Calculated properties

ZnTe (F-43m), P on Zn's site, charge +1 by r²SCAN => P–Te distance to the 4 nearest Te neighbors 2.73 Å, P–Te bond-stretching force constant (4 nearest Te neighbours) 2.2 eV/Å²